r2SCAN+rVV10//rev-vdW-DF2 predicts that the reaction Ni(PF3)4(g) + 1/2 Si2H6(g) → NiSi(s) + 4 PF3(g) + 3/2 H2(g) (remark: this method missed its lab check, putting depositions too far uphill) has a reaction free energy at 200 °C with each gas at 1 bar of -1.62 eV, a reaction free energy at 300 °C with each gas at 1 bar of -2.19 eV and a reaction free energy at 400 °C with each gas at 1 bar of -2.75 eV. rev-vdW-DF2 predicts that the net reaction Ni(PF3)4 → Ni + 4 PF3 (solid Ni, gas-phase Ni(PF3)4 and PF3) (remark: this method missed its lab check, putting depositions too far uphill) has a reaction free energy at 200 °C with each gas at 1 bar of -0.65 eV, a reaction free energy at 300 °C with each gas at 1 bar of -1.13 eV and a reaction free energy at 400 °C with each gas at 1 bar of -1.60 eV. optB88-vdW//rev-vdW-DF2 predicts that the reaction 1/2 [RhCl(CO)2]2(g) + 1/2 [AlCl3]2(g) + 2 H2(g) → RhAl(s) + 2 CO(g) + 4 HCl(g) (remark: this method missed its lab check, putting depositions too far uphill) has a reaction free energy at 400 °C with each gas at 1 bar of 0.47 eV. r2SCAN+rVV10//rev-vdW-DF2 gives the reaction Mo(PF3)6(g) + 12 (CH3)3CNH2(g) → Mo(s) + 12 CH3C(CH2)CH3(g) + 6 N2(g) + 6 PH3(g) + 18 HF(g) (remark: this method missed its lab check, putting depositions too far uphill) a reaction free energy at 400 °C with each gas at 1 bar of -0.20 eV.